Simulation summary

NaMgBiO4 in I-4, 20 GPa; DFT-PBEsol; volume 11.1 Å³/atom
TiTaAgC in R3m; DFT-r2SCAN; volume 14.5 Å³/atom